Calculated properties

- monoclinic V-Ni compound VNi (space group #11): r2SCAN unit cell dimension a 2.479 angstrom, b lattice parameter 4.148 angstrom, c lattice constant 4.535 angstrom, density 7.821 g/cc, average nearest-neighbor distance 2.441 angstrom, conventional unit cell angle β 93.22 °
- rhombohedral CB4Cl6O (space group #160): HSE06+D3(BJ) computed E_gap 5.35 eV
- orthorhombic Mo-Al compound MoAl2 (space group #63): HSEsol computed E_gap 0.00 eV; vs measured: MoAl2 (phase not stated): band gap = 0 eV (metallic, no gap)
- HfAl2Mn3 (space group P4/mmm), +3.6% shear strain between [100] and [001]: TASK computed E_gap 0.00 eV
- cubic silver copper antimonide AgCuSb (space group #216): HSE06 volume per atom 19.7 Å³ per atom
- orthorhombic yttrium scandium aluminum nitride YSc6AlN8 (space group #65): r2SCAN (remark: doubtful) electron effective mass m* 0.26 m_e
- monoclinic Cu2Ga2STe3 (space group #5), ε_biax = +2% in the (001) plane: HSE06 computed E_gap 1.27 eV
- tetragonal barium iridium oxide Ba2IrO4 (space group #139), -1.5% [110] uniaxial strain, lateral dimensions fixed: HSE06 lowest Γ-point phonon frequency excluding acoustic modes (imaginary reported as negative) 94.21 cm^-1
- tetragonal KLiAgVTe4 (space group #82): PBEsol volume per atom 31.2 Å³ per atom
- CaAl2Se4 (space group Cccm): HSE06 ΔE_f -1.37 eV/atom
- tetragonal yttrium gold phosphide YAu3P (space group #99): PET-OMat-S (machine-learned potential) G_VRH 12.82 GPa, E_VRH 36.60 GPa, second-order elastic constant C11 121.7 GPa, second-order elastic constant C12 108.2 GPa, second-order elastic constant C13 79.48 GPa, second-order elastic constant C33 75.30 GPa
- orthorhombic hafnium ruthenium nitride HfRuN2 (space group #51): mBEEF (remark: doubtful: it includes the strain energy of another functional's geometry) ΔE_f -0.60 eV/atom
- monoclinic InAlGa3PAs4 (space group #8): r2SCAN electron effective mass m* 0.08 m_e
- LuAuO (space group P4/nmm): PBEsol G_VRH 34.06 GPa, E_VRH 92.02 GPa, second-order elastic constant C11 158.7 GPa, second-order elastic constant C12 90.79 GPa, second-order elastic constant C13 72.45 GPa, second-order elastic constant C33 140.9 GPa
- trigonal calcium zinc oxide Ca2ZnO3 (space group #164): LDA ε_s 18.9
- rhombohedral Zr3S2Se4 (space group #146), uniaxial strain ∥ [0001]: -2%: HSE06+D3 volume per atom 24.6 Å³ per atom